First-principles data

compound  symmetry  functional  result
Hf2ZrIrN  Cmcm  r²SCAN  electrons per atom (filled shells, Hf 5d) 2.8; band centre from the Fermi level (filled shells, Hf 5d) -2.76 eV; electrons per atom (filled shells, Zr 4d) 2.9; band centre from the Fermi level (filled shells, Zr 4d) -2.48 eV; electrons per atom (filled shells, Ir 5d) 7.9; band centre from the Fermi level (filled shells, Ir 5d) -3.36 eV
HfZr2Ni2Pd2As4  Pm  r²SCAN  electrons per atom (filled shells, Hf 5d) 3.1; band centre from the Fermi level (filled shells, Hf 5d) -3.25 eV; electrons per atom (filled shells, Zr 4d) 3.1; band centre from the Fermi level (filled shells, Zr 4d) -3.09 eV; electrons per atom (filled shells, Ni 3d) 8.9; band centre from the Fermi level (filled shells, Ni 3d) -2.36 eV
HfGeSi  Cmcm  r²SCAN  electrons per atom (filled shells, Hf 5d) 3.3; band centre from the Fermi level (filled shells, Hf 5d) -3.40 eV; electrons per atom (filled shells, Ge 4s) 1.3; band centre from the Fermi level (filled shells, Ge 4s) -9.59 eV; electrons per atom (filled shells, Ge 4p) 2.7; band centre from the Fermi level (filled shells, Ge 4p) -4.24 eV
Bi₄PtIr  P2/m  r2SCAN+rVV10  electrons per atom (filled shells, Ir 5d) 8.2; band centre from the Fermi level (filled shells, Ir 5d) -2.48 eV; electrons per atom (filled shells, Pt 5d) 9.0; band centre from the Fermi level (filled shells, Pt 5d) -3.50 eV; electrons per atom (filled shells, Bi 6s) 1.9; band centre from the Fermi level (filled shells, Bi 6s) -10.99 eV
SiAs₄Te₇  P-3m1  r2SCAN+rVV10  electrons per atom (filled shells, Te 5s) 1.9; band centre from the valence band top (filled shells, Te 5s) -11.51 eV; electrons per atom (filled shells, Te 5p) 4.1; band centre from the valence band top (filled shells, Te 5p) -3.18 eV
TiLuSi  P4/nmm  r²SCAN  electrons per atom (filled shells, Si 3p) 3.3; band centre from the Fermi level (filled shells, Si 3p) -2.55 eV
Nb₂O₅  P2₁2₁2₁  r²SCAN  electrons per atom (filled shells, Nb 4d) 2.5; band centre from the valence band top (filled shells, Nb 4d) -3.46 eV; electrons per atom (filled shells, O 2p) 4.8; band centre from the valence band top (filled shells, O 2p) -2.15 eV
Lu2MoO6  C2/c  r²SCAN  electrons per atom (filled shells, O 2p) 4.8; band centre from the valence band top (filled shells, O 2p) -3.09 eV